DFT results

When the band of the bend of OH bonded to Si (the higher in wavenumber of 2 such; one mode per cell) at the reacting site after the step O-HfI3* + NH3 → O-HfI2(NH2)* + HI (earlier: HfI4 binds at O-H and loses I as HI) on α-cristobalite SiO2(101) surface with 4.9 single silanol groups per nm² (lateral cell size 1.6 nm²) is calculated with PBEsol (remark: not checked against measurements; another conformer than in r2SCAN+rVV10; the product may have lower forms; rough, from few k-points), the infrared intensity per cell, sum of the two in-plane polarizations is 36 km/mol.